First-principles data

[HSE06] Lu₂O₄Zn (Fd3̄m, cubic): calculated bandgap energy = 4.2 eV
[r2SCAN-L] CaZnSn (P63/mmc), on the lattice of BaZnSn: calculated bandgap energy = 0.0 eV